{"formula": "wurtzite AlN", "case": "Ti–Be defect pair (Ti_Al–Be_Al), in its lowest form at each charge", "xc": "r²SCAN", "remark": "not checked against measurements", "relaxation volume in charge state 0 [Å^3]": -1.8, "strain derivative of the formation energy in charge state 0 under tensile biaxial strain in the (001) plane [meV/%]": 4, "lowest slope of formation energy vs. tensile strain among defect orientations, uniaxial stress along [100], charge 0 [meV/%]": -3, "rate of change of the formation energy with uniaxial-stress tensile strain along [100], q = 0, highest value over orientations [meV/%]": 3}
{"formula": "4H-SiC", "sg": "P63mc", "case": "Be on Si's site next to Ga on Si's site, in its lowest form at each charge", "xc": "HSE06", "remark": "the spin is unsure; not checked against measurements", "relaxation volume for q = -1, EF at the VBM [Å^3]": 3.7, "charge-state -1 relaxation volume, Fermi level pinned to the conduction band edge [Å^3]": 3.4, "dE_f/dε_∥ ((001) biaxial strain, tension positive, charge state -1, EF = E_VBM) [meV/%]": -6, "minimum ∂E_form/∂ε over orientations, uniaxial tension along [100] with lateral relaxation, charge state -1, Fermi level at Ev [meV/%]": -56, "maximum strain derivative of the defect formation energy over orientations, uniaxial tension along [100], charge state -1, Fermi level at the VBM [meV/%]": 86}
{"formula": "C", "sg": "Fd-3m", "case": "O on C's site next to a vacancy of C, in its lowest form at each charge", "xc": "HSE06", "relaxation volume for q = +1, EF at the VBM [Å^3]": 0.7, "charge-state +1 relaxation volume, Fermi level pinned to the conduction band edge [Å^3]": 1.6, "(dE_f/dε_∥)_min over orientations, (001) biaxial strain, tension positive, q = +1, EF = E_VBM [meV/%]": -90, "(dE_f/dε_∥)_max over orientations, (001) biaxial strain, tension positive, q = +1, EF = E_VBM [meV/%]": -13, "minimum ∂E_form/∂ε over orientations, uniaxial tension along [110] with lateral relaxation, charge state +1, Fermi level at Ev [meV/%]": -60, "maximum strain derivative of the defect formation energy over orientations, uniaxial tension along [110], charge state +1, Fermi level at the VBM [meV/%]": 47}
{"formula": "monoclinic ZrO2", "sg": "P2_1/c, No. 14", "case": "Ta–Ca defect pair (Ta_Zr–Ca_Zr), in its lowest form at each charge", "xc": "HSE06", "remark": "not checked against measurements", "relaxation volume for q = -2, EF at the VBM [Å^3]": 4.8, "charge-state -2 relaxation volume, Fermi level pinned to the conduction band edge [Å^3]": 6.0}
{"formula": "alpha-quartz SiO2", "sg": "P3221", "case": "Zr on Si's site next to a vacancy of O, in its lowest form at each charge", "xc": "DD-r2SCAN", "remark": "not checked against measurements", "relaxation volume for q = -1, EF at the VBM [Å^3]": 18.7, "charge-state -1 relaxation volume, Fermi level pinned to the conduction band edge [Å^3]": -1.9}
{"formula": "C-type Y2O3", "case": "Ge–Ca defect pair (Ge_Y–Ca_Y), in its lowest form at each charge", "xc": "r²SCAN", "remark": "not checked against measurements", "relaxation volume for q = +1, EF at the VBM [Å^3]": -6.5, "charge-state +1 relaxation volume, Fermi level pinned to the conduction band edge [Å^3]": -2.2}
{"formula": "α-Al2O3", "case": "N–Cl defect pair (N_O–Cl_O), in its lowest form at each charge", "xc": "r²SCAN", "remark": "not checked against measurements", "relaxation volume in charge state 0 [Å^3]": 14.0, "strain derivative of the formation energy in charge state 0 under tensile biaxial strain in the (001) plane [meV/%]": -351, "lowest slope of formation energy vs. tensile strain among defect orientations, uniaxial stress along [100], charge 0 [meV/%]": -139, "rate of change of the formation energy with uniaxial-stress tensile strain along [100], q = 0, highest value over orientations [meV/%]": -107}
{"formula": "rhombohedral perovskite AlLaO3", "case": "Zn substitutional on Al (Zn_Al), in its lowest form at each charge", "xc": "HSE06", "remark": "rough, as the host's stress is far from linear; not checked against measurements", "relaxation volume for q = +1, EF at the VBM [Å^3]": 7.7, "charge-state +1 relaxation volume, Fermi level pinned to the conduction band edge [Å^3]": 6.3}
{"formula": "zinc-blende InP", "sg": "F-43m", "case": "As on P's site next to a vacancy of P, in the lowest form on its migration path", "xc": "GGA-PBEsol", "remark": "a rival form or path lies close; the same calculation in r2SCAN missed its lab check", "relaxation volume for q = -1, EF at the VBM [Å^3]": -22.4, "charge-state -1 relaxation volume, Fermi level pinned to the conduction band edge [Å^3]": -35.3}
{"formula": "diamond cubic Si", "sg": "Fd-3m, No. 227", "case": "Te–Te defect pair (Te_Si–Te_Si), in its lowest form at each charge", "xc": "DD-r2SCAN", "relaxation volume for q = +1, EF at the VBM [Å^3]": 25.0, "charge-state +1 relaxation volume, Fermi level pinned to the conduction band edge [Å^3]": 22.3, "dE_f/dε_∥ ((001) biaxial strain, tension positive, charge state +1, EF = E_VBM) [meV/%]": -196, "minimum ∂E_form/∂ε over orientations, uniaxial tension along [110] with lateral relaxation, charge state +1, Fermi level at Ev [meV/%]": -107, "maximum strain derivative of the defect formation energy over orientations, uniaxial tension along [110], charge state +1, Fermi level at the VBM [meV/%]": -76}
{"formula": "wurtzite GaN", "sg": "P6_3mc, No. 186", "case": "vacancy–Be defect pair (V_N–Be_Ga), in its lowest form at each charge", "xc": "r²SCAN", "remark": "not checked against measurements", "relaxation volume in charge state 0 [Å^3]": -8.3, "strain derivative of the formation energy in charge state 0 under tensile biaxial strain in the (001) plane [meV/%]": 273, "slope of defect formation energy vs. axial tensile strain, uniaxial stress in the [100] direction, q = 0 [meV/%]": 92}
{"formula": "ZrHfO4", "sg": "Pc, No. 7", "case": "La–F defect pair (La_Hf–F_O), an ordered alloy, in its lowest form at each charge", "xc": "DD-r2SCAN", "remark": "not checked against measurements", "relaxation volume for q = -2, EF at the VBM [Å^3]": 18.3, "charge-state -2 relaxation volume, Fermi level pinned to the conduction band edge [Å^3]": 14.0, "dE_f/dε_∥ ((001) biaxial strain, tension positive, charge state -2, EF = E_VBM) [meV/%]": -247, "strain derivative of the defect formation energy under uniaxial tension along [100], charge state -2, Fermi level at the VBM [meV/%]": -42}
{"formula": "ferroelectric orthorhombic HfO2", "case": "Y–N defect pair (Y_Hf–N_O), in its lowest form at each charge", "xc": "DD-r2SCAN", "remark": "not checked against measurements", "relaxation volume for q = +1, EF at the VBM [Å^3]": 11.5, "charge-state +1 relaxation volume, Fermi level pinned to the conduction band edge [Å^3]": 13.3}
{"formula": "β-Ga2O3", "case": "vanadium substitutional on Ga, in its lowest form at each charge", "xc": "r²SCAN", "remark": "not checked against measurements", "relaxation volume for q = +1, EF at the VBM [Å^3]": -0.7, "charge-state +1 relaxation volume, Fermi level pinned to the conduction band edge [Å^3]": 6.5}
{"formula": "Mo2C", "sg": "Pbcn", "case": "S migration by the interstitial mechanism, at rest S takes a site of C and pushes that atom out, at the highest saddle for diffusion within the (010) plane, S next to 6 Mo and 2 C, host C displaced off the lattice sites", "xc": "r²SCAN", "remark": "rough, from a coarse k-mesh", "V_rel [Å^3]": 16.3}
{"formula": "wurtzite ZnO", "sg": "P6_3mc, No. 186", "case": "Au substitutional on Zn (Au_Zn), in its lowest form at each charge", "xc": "HSE06", "remark": "not checked against measurements", "relaxation volume for q = +1, EF at the VBM [Å^3]": 12.2, "charge-state +1 relaxation volume, Fermi level pinned to the conduction band edge [Å^3]": 14.8, "dE_f/dε_∥ ((001) biaxial strain, tension positive, charge state +1, EF = E_VBM) [meV/%]": -236, "minimum ∂E_form/∂ε over orientations, uniaxial tension along [100] with lateral relaxation, charge state +1, Fermi level at Ev [meV/%]": -115, "maximum strain derivative of the defect formation energy over orientations, uniaxial tension along [100], charge state +1, Fermi level at the VBM [meV/%]": -42}